First-principles data

compound	functional	remark	result
single Co atom on freestanding 1H-NbS2 monolayer with one S vacancy in the top S layer	rev-vdW-DF2	not checked against measurements; a trap on the path costs more to leave; assumes that the spin changes freely	barrier to pass through the sheet from where it lands (from above) 0.99 eV; barrier to pass through the sheet from where it lands (from below) 1.62 eV
single Ag atom on free-standing ML 1H-WSe2 with an in-plane Se divacancy, both vacancies in the top face at adjacent sites	RPBE on r2SCAN+rVV10 geometries	not checked against measurements	barrier to pass through the sheet from where it lands (from above) 4.34 eV; barrier to pass through the sheet from where it lands (from below) 2.91 eV
single Fe atom on freestanding 1T-TiS2 monolayer with two S vacancies at nearest sites on opposite faces	r2SCAN+rVV10	not checked against measurements; the empty opening is metastable; a trap on the path costs more to leave	barrier to pass through the sheet from where it lands 1.16 eV
single Ti atom on freestanding 1T-TiS2 monolayer with one S vacancy in the top S layer	HSE06+rVV10 on r2SCAN+rVV10 geometries	not checked against measurements; a trap on the path costs more to leave; assumes that the spin changes freely	barrier to pass through the sheet from where it lands (from above) 0.87 eV; barrier to pass through the sheet from where it lands (from below) 1.18 eV
one Ir atom on free-standing monolayer InSe with one Se vacancy in the upper face	rev-vdW-DF2 on r2SCAN+rVV10 geometries	not checked against measurements; a trap on the path costs more to leave; from below, a trap on the path costs more to leave	barrier to pass through the sheet from where it lands (from above) 1.02 eV; barrier to pass through the sheet from where it lands (from below) 0.50 eV
single Sc atom on free-standing graphene with a four-atom hole made by removing one C and the three atoms bonded to it, whose 6 rim atoms each carry one H	rev-vdW-DF2 on r2SCAN+rVV10 geometries	not checked against measurements; leaving the opening costs more	barrier to pass through the sheet from where it lands 0.20 eV
single Pb atom on suspended 1H-MoS2 monolayer with a 21.8° 5-7 tilt grain boundary having S-S bonds	rev-vdW-DF2 on r2SCAN+rVV10 geometries	not checked against measurements	barrier to pass through the sheet from where it lands 2.89 eV
one Au atom on free-standing pristine monolayer 1H-WSe2, at 2% biaxial tension	HSE06+rVV10 on r2SCAN+rVV10 geometries	not checked against measurements	barrier to pass through the sheet from where it lands 2.66 eV
one Nb atom on free-standing graphene with a six-atom hole (one ring) whose 6 rim atoms each carry one F	rev-vdW-DF2 on r2SCAN+rVV10 geometries	not checked against measurements; a trap on the path costs more to leave	barrier to pass through the sheet from where it lands 0.40 eV
one Sn atom on free-standing monolayer 1H-MoS2 with a 21.8° tilt boundary of pentagons and heptagons, with Mo-Mo bonds	rev-vdW-DF2 on r2SCAN+rVV10 geometries	not checked against measurements	barrier to pass through the sheet from where it lands 2.94 eV
one Sn atom on free-standing monolayer 1H-MoSe2 with one Se vacancy in the upper face	r2SCAN+rVV10	not checked against measurements; assumes that the spin changes freely	barrier to pass through the sheet from where it lands (from above) 5.84 eV; barrier to pass through the sheet from where it lands (from below) 3.68 eV
one Ru atom on free-standing monolayer 1H-WS2 with a vacancy of one W and all its six S neighbours	r2SCAN+rVV10	not checked against measurements; the empty opening is metastable; the atom falls into the opening, which then holds it; leaving the opening costs more	barrier to pass through the sheet from where it lands 0.00 eV
single Zn atom on freestanding pristine monolayer 1H-WSe2	RPBE on r2SCAN+rVV10 geometries	not checked against measurements	barrier to pass through the sheet from where it lands 4.67 eV
one W adatom on free-standing graphene containing a V3 triple vacancy	RPBE on r2SCAN+rVV10 geometries	not checked against measurements; may not be converged; leaving the opening costs more	barrier to pass through the sheet from where it lands 0.36 eV
single Ti atom on freestanding 1T-ZrS2 monolayer with two S vacancies at nearest sites on opposite faces	r2SCAN+rVV10	not checked against measurements; the empty opening is metastable	barrier to pass through the sheet from where it lands 1.66 eV; barrier to pass through the sheet from its deepest site 1.70 eV
Ru adatom on free-standing 1H-MoS2 monolayer with a MoS_3 vacancy cut from the upper face, one Mo removed with three of its S neighbours	RPBE on r2SCAN+rVV10 geometries	not checked against measurements; assumes that the spin changes freely; leaving the opening costs more	barrier to pass through the sheet from where it lands (from above) 0.94 eV
one K atom on free-standing monolayer 1H-MoS2 with two neighbouring empty S columns	r2SCAN+rVV10	not checked against measurements	barrier to pass through the sheet from where it lands 5.15 eV
one Mn atom on free-standing monolayer 1T-ZrS2 with two S vacancies, one in each face and as close as they can be	RPBE on r2SCAN+rVV10 geometries	not checked against measurements; the empty opening is metastable	barrier to pass through the sheet from where it lands 1.30 eV
single Zr atom on freestanding monolayer h-BN with a single B vacancy whose 3 rim atoms are exchanged for O	rev-vdW-DF2 on r2SCAN+rVV10 geometries	not checked against measurements; a trap on the path costs more to leave; the highest hop lies on one face, not in the crossing; assumes that the spin changes freely	barrier to pass through the sheet from where it lands 0.85 eV
single Ni atom on freestanding pristine monolayer 1H-TaS2	RPBE on rev-vdW-DF2 geometries	not checked against measurements; assumes that the spin changes freely	barrier to pass through the sheet from where it lands 2.83 eV
single Mn atom on freestanding 1H-MoSe2 monolayer with one Se vacancy in the top Se layer	RPBE on r2SCAN+rVV10 geometries	not checked against measurements; assumes that the spin changes freely	barrier to pass through the sheet from where it lands (from above) 2.84 eV; barrier to pass through the sheet from where it lands (from below) 0.66 eV
one Au adatom on free-standing graphene containing a V3 triple vacancy	r2SCAN+rVV10	not checked against measurements; the atom falls into the opening, which then holds it; leaving the opening costs more	barrier to pass through the sheet from where it lands 0.00 eV
Ti adatom on free-standing 1H-WS2 monolayer with a WS_3 vacancy cut from the upper face, one W removed with three of its S neighbours	RPBE on r2SCAN+rVV10 geometries	not checked against measurements; leaving the opening costs more	barrier to pass through the sheet from where it lands (from below) 0.04 eV; barrier to pass through the sheet from its deepest site 0.05 eV
one Cu atom on free-standing monolayer 1H-WSe2 with two Se vacancies, one in each face and as close as they can be	r2SCAN+rVV10	not checked against measurements	barrier to pass through the sheet from where it lands 2.35 eV
single Bi atom on freestanding 1H-TaS2 monolayer with one S vacancy in the top S layer	rev-vdW-DF2	not checked against measurements	barrier to pass through the sheet from where it lands (from above) 4.93 eV; barrier to pass through the sheet from where it lands (from below) 3.76 eV
lone vanadium adatom on suspended monolayer 1H-WSe2 with a tungsten monovacancy	RPBE on r2SCAN+rVV10 geometries	not checked against measurements; a trap on the path costs more to leave; from below, a trap on the path costs more to leave; leaving the opening costs more	barrier to pass through the sheet from where it lands (from above) 0.01 eV; barrier to pass through the sheet from where it lands (from below) 0.00 eV
one Sn atom on free-standing monolayer 1H-WSe2 with a vacancy of one W and all its six Se neighbours	r2SCAN+rVV10	not checked against measurements; the empty opening is metastable; the atom falls into the opening, which then holds it; leaving the opening costs more	barrier to pass through the sheet from where it lands 0.00 eV
single V atom on freestanding 1T-SnS2 monolayer with one S vacancy in the top S layer	HSE06+rVV10 on r2SCAN+rVV10 geometries	not checked against measurements; a trap on the path costs more to leave; from below, a trap on the path costs more to leave; assumes that the spin changes freely	barrier to pass through the sheet from where it lands (from above) 0.44 eV; barrier to pass through the sheet from where it lands (from below) 1.16 eV
one Cu atom on suspended single-layer 1H-MoS2 with two adjacent S2 double vacancies, each an empty column	r2SCAN+rVV10	not checked against measurements; leaving the opening costs more	barrier to pass through the sheet from where it lands 1.51 eV
one Mn atom on free-standing monolayer 1T-HfSe2 with one Se vacancy in the upper face	HSE06+rVV10 on r2SCAN+rVV10 geometries	not checked against measurements	barrier to pass through the sheet from where it lands (from above) 1.68 eV; barrier to pass through the sheet from where it lands (from below) 1.26 eV
one Mg atom on free-standing graphene with a single C vacancy	rev-vdW-DF2 on r2SCAN+rVV10 geometries	not checked against measurements	barrier to pass through the sheet from where it lands 2.78 eV
one Na atom on suspended graphene with a H-saturated double vacancy, each of its 4 edge atoms bearing one H	rev-vdW-DF2 on r2SCAN+rVV10 geometries	not checked against measurements	barrier to pass through the sheet from where it lands 1.90 eV